Computed values

formula & space group & functional & result \\
\hline
Rb2KUF6 & P21/c & HSE06 & calculated least direct gap 1.59 eV \\
Ge$_{2}$OF$_{5}$ & C2/m & HSE06 & calculated least direct gap 5.76 eV; calculated band gap with spin-orbit coupling 5.17 eV \\
SrEuNbVO$_{6}$ & P1 & HSE06 & calculated least direct gap 0.64 eV \\
NaTlMg$_{2}$Cl$_{8}$ (sodium thallium magnesium chloride) & P2/m & HSE06 & calculated least direct gap 3.01 eV; calculated band gap with spin-orbit coupling 2.91 eV; calculated least direct gap with spin-orbit coupling 3.00 eV \\
Rb$_{4}$IO$_{5}$ & I4 & HSE06 & calculated least direct gap 1.88 eV; calculated band gap with spin-orbit coupling 1.73 eV \\
AgZn2AlSe4 & I-42m & HSE06 & calculated least direct gap 2.21 eV; calculated band gap with spin-orbit coupling 2.15 eV \\
Zr2FePdSb2 & I-42d & HSE06 & calculated least direct gap 1.44 eV; calculated band gap with spin-orbit coupling 1.11 eV; calculated least direct gap with spin-orbit coupling 1.44 eV \\
Rb3SbO3Se & R3c & r2SCAN+rVV10 & calculated least direct gap 2.94 eV; calculated band gap with spin-orbit coupling 2.82 eV \\
Rb$_{2}$NaVF$_{6}$ (rubidium sodium vanadium fluoride) & R-3m & HSE06 & calculated least direct gap 3.70 eV \\
CeZnSbN & P4/nmm & HSE06 & calculated least direct gap 0.35 eV; calculated band gap with spin-orbit coupling 0.17 eV; calculated least direct gap with spin-orbit coupling 0.17 eV \\
MnRhSnO$_{6}$ (manganese rhodium tin oxide) & P4$_{2}$nm & HSE06 & calculated least direct gap 1.62 eV \\
dicesium lithium hexacyanochromate(III) (Cs$_{2}$LiCr(CN)$_{6}$) & Fm-3m & HSE06 & calculated least direct gap 4.66 eV \\